Ti substituting for Al at the (101)[010] symmetric tilt grain boundary in θ-CuAl2, substituting for Al 3.5 Å from the boundary plane, one solute atom per 0.92 nm² | r2SCAN (remark: not checked against measurements; a lower structure of the clean boundary exists) | ΔE_seg from a substitutional site in bulk CuAl2 (negative = attractive) 0.21 eV